Computed values

Formula, System, Theory, Remark, Result
gas-phase reaction Ir(Me-amd)(chd) + NH3 → Ir(NH2)(chd) + HMe-amd, "Me-amd: N,N'-dimethylacetamidinato, chd: 1,3-cyclohexadiene", PBE0-D3(BJ), not checked against measurements, "reaction enthalpy at 298 K 81.9 kJ mol⁻¹; entropy of reaction, ΔS_rxn (T = 298 K, P = 1 bar) 33 J/(mol K)"
gas-phase reaction cod → cyclo[CH2CHCHCH2CHCHCHCH] + H2, "cod: 1,5-cyclooctadiene", ωB97M-V//PBE0-D3(BJ), not checked against measurements, reaction enthalpy at 298 K 110.1 kJ mol⁻¹
gas-phase reaction Li(dmap) + H2O → Li(OH) + Hdmap, dmap: 1-dimethylamino-2-propoxo, CCSD(T)//PBE0-D3(BJ), not checked against measurements, reaction enthalpy at 298 K 47.5 kJ mol⁻¹
the gas-phase reaction Ti(NEt2)4 + NH3 → Ti(NH2)(NEt2)3 + HNEt2, -, PBE0-D3(BJ), not checked against measurements, "reaction enthalpy at 298 K 0.1 kJ mol⁻¹; entropy of reaction, ΔS_rxn (T = 298 K, P = 1 bar) 51 J/(mol K)"
the gas-phase protolysis ZnCl2 + CH3OH → Zn(CH3O)Cl + HCl, -, ωB97M-V//ωB97X-D3(BJ), -, enthalpy of reaction at 298 K 94.3 kJ mol⁻¹; Gibbs free energy change for the reaction at 100 °C and 1 bar 92.8 kJ mol⁻¹; Gibbs free energy change for the reaction at 200 °C and 1 bar 92.6 kJ mol⁻¹; Gibbs free energy change for the reaction at 300 °C and 1 bar 92.3 kJ mol⁻¹; Gibbs free energy change for the reaction at 400 °C and 1 bar 92.0 kJ mol⁻¹
the gas-phase reaction SiCl3(CH2CH2CH3) + Si(OSiH3)3 → SiCl2(CH2CH2CH3) + SiCl(OSiH3)3, "second reactant: a molecular model of an E′ centre, which is a threefold Si with an unpaired electron; surface modeled: silica", PW6B95-D3(BJ)//ωB97X-D3(BJ), not checked against measurements, enthalpy of reaction at 298 K -32.3 kJ mol⁻¹
oxidative addition Ru(CO)3(g) + Si2H6(g) → Ru(SiH3)2(CO)3(g), -, PW6B95-D3(BJ)//ωB97X-D3(BJ), the same calculation in ωB97M-V missed its lab check on transition metals' reaction enthalpies, enthalpy of reaction at 298 K -195.0 kJ mol⁻¹
gas-phase reaction cyclo[C(CH2CH3)CH2CH2CH2CH2CH] → cyclo[C(CH2)CH2CH2CH2CH2CH] + CH3, -, CCSD(T)//PBE0-D3(BJ), -, reaction enthalpy at 298 K 314.3 kJ mol⁻¹
gas-phase reaction SiH3Br → SiH3 + Br, -, optB88-vdW//PBE0-D3(BJ), not checked against measurements, reaction enthalpy at 298 K 369.9 kJ mol⁻¹
gas-phase reaction CH3NNH → CH3 + NHN, -, r2SCAN+rVV10//PBE0-D3(BJ), -, reaction enthalpy at 298 K 190.4 kJ mol⁻¹
gas-phase reaction SiI(CH3)3 → SiI(CH3)2 + CH3, -, r2SCAN+rVV10//PBE0-D3(BJ), not checked against measurements, reaction enthalpy at 298 K 350.9 kJ mol⁻¹
gas-phase reaction GaH2(NEt2) → GaH2(NHEt) + C2H4, -, ωB97M(2)//PBE0-D3(BJ), not checked against measurements, reaction enthalpy at 298 K 75.7 kJ mol⁻¹
gas-phase reaction SiH3N(C(CH3)(NCH3))(CH3) → CH3NC(CH3)NCH2 + SiH4, -, r2SCAN+rVV10//PBE0-D3(BJ), not checked against measurements, reaction enthalpy at 298 K 179.0 kJ mol⁻¹
gas-phase reaction CHCF → CHC + F, -, CCSD(T)//PBE0-D3(BJ), not checked against measurements, reaction enthalpy at 298 K 534.9 kJ mol⁻¹
protonolysis channel of the gas-phase MoCl5 + (CH3)2NNH2 reaction leading to Mo(CH3N(CH3)NH)Cl4 + HCl, -, PW6B95-D3(BJ)//ωB97X-D3(BJ), the same calculation in ωB97M-V missed its lab check on transition metals' reaction enthalpies, enthalpy of reaction at 298 K -68.1 kJ mol⁻¹
Rh(CH2CHCH2)(CO)2 + Al(CH3)3 → Rh(CH3)(CO)2 + Al(CH2CHCH2)(CH3)2 (gas-phase ligand exchange), -, CCSD(T)//ωB97X-D3(BJ), not checked against measurements, enthalpy of reaction at 298 K 165.0 kJ mol⁻¹
the gas-phase reaction SnCl3(OiPr) → SnCl3(OH) + propene, -, PBE0-D3(BJ), not checked against measurements, "reaction enthalpy at 298 K 73.8 kJ mol⁻¹; entropy of reaction, ΔS_rxn (T = 298 K, P = 1 bar) 191 J/(mol K)"
the gas-phase oxidative addition MoHCp(CO)2 + SiH4 → MoH2(SiH3)Cp(CO)2, -, PBE0-D3(BJ)//ωB97X-D3(BJ), the same calculation in ωB97M-V missed its lab check on transition metals' reaction enthalpies; the bond is only partly broken in the product, enthalpy of reaction at 298 K -155.8 kJ mol⁻¹
gas-phase reaction CH3C(CH2)OH → CH2C(CH2)OH + H, -, optB88-vdW//PBE0-D3(BJ), not checked against measurements, reaction enthalpy at 298 K 365.1 kJ mol⁻¹
gas-phase reaction Rh(iPr-amd)(C2H4)2 + NH3 → Rh(NH2)(C2H4)2 + HiPr-amd, "iPr-amd: N,N'-diisopropylacetamidinato", PBE0-D3(BJ), not checked against measurements, "reaction enthalpy at 298 K 115.8 kJ mol⁻¹; entropy of reaction, ΔS_rxn (T = 298 K, P = 1 bar) 63 J/(mol K)"
gas-phase reaction Ba(OEt)2 → BaH(OEt) + MeCHO, -, ωB97M(2)//PBE0-D3(BJ), not checked against measurements, reaction enthalpy at 298 K 230.2 kJ mol⁻¹
gas-phase reaction W(NtBu)2(OiPr)2 → W(NtBu)2(OH)(OiPr) + propene, -, ωB97M-V//PBE0-D3(BJ), not checked against measurements, reaction enthalpy at 298 K 72.0 kJ mol⁻¹; Gibbs free energy of reaction at 298 K and 1 bar 16 kJ mol⁻¹; Gibbs free energy of reaction at 500 K and 1 bar -26 kJ mol⁻¹; Gibbs free energy of reaction at 700 K and 1 bar -67 kJ mol⁻¹
gas-phase reaction Zr(NMe2)3(OMe) → ZrH(NMe2)3 + HCHO, -, PBE0-D3(BJ), not checked against measurements, "reaction enthalpy at 298 K 258.9 kJ mol⁻¹; entropy of reaction, ΔS_rxn (T = 298 K, P = 1 bar) 138 J/(mol K)"
gas-phase insertion reaction of SiH2 with Ti(CH3)Cl3 giving Ti(SiH2CH3)Cl3, -, CCSD(T)//ωB97X-D3(BJ), the same calculation in ωB97M-V missed its lab check on transition metals' reaction enthalpies, enthalpy of reaction at 298 K -224.5 kJ mol⁻¹
RhCl(CO)2 + AlH3 → RhH(CO)2 + AlH2Cl (gas-phase ligand exchange), -, CCSD(T)//ωB97X-D3(BJ), not checked against measurements, enthalpy of reaction at 298 K -79.8 kJ mol⁻¹
gas-phase reaction Sn(NMe2)2 → SnH(NMe2) + MeN=CH2, -, CCSD(T)//PBE0-D3(BJ), not checked against measurements, reaction enthalpy at 298 K 123.8 kJ mol⁻¹
gas-phase reaction [CH3][N]1[SiH]2[N]([CH3])[C]12[CH3] → [CH3][N]1[SiH]2[N][C]12[CH3] + CH3, -, CCSD(T)//PBE0-D3(BJ), -, reaction enthalpy at 298 K 272.7 kJ mol⁻¹
gas-phase reaction Rh(CH2CHCHCH2)Cp → Rh(CH2CHCHCH)Cp + H, -, ωB97M(2)//PBE0-D3(BJ), not checked against measurements, reaction enthalpy at 298 K 413.6 kJ mol⁻¹
gas-phase reaction Hf(tBu)(NMe2)3 → HfH(NMe2)3 + Me2C=CH2, -, r2SCAN-D4//PBE0-D3(BJ), not checked against measurements, reaction enthalpy at 298 K 87.3 kJ mol⁻¹
gas-phase reaction Ru(Me-amd)2(CO)2 → Ru(Me-amd)(CO)2 + Me-amd, "Me-amd: N,N'-dimethylacetamidinate", CCSD(T)//PBE0-D3(BJ), not checked against measurements; the program warned about an electronic state, reaction enthalpy at 298 K 335.7 kJ mol⁻¹
gas-phase reaction SeH(iPr) → Se + C3H8, -, r2SCAN-D4//PBE0-D3(BJ), not checked against measurements, reaction enthalpy at 298 K 166.9 kJ mol⁻¹
the gas-phase reaction SiH2I2 → SiHI + HI, -, r2SCAN-D4//PBE0-D3(BJ), -, reaction enthalpy at 298 K 266.3 kJ mol⁻¹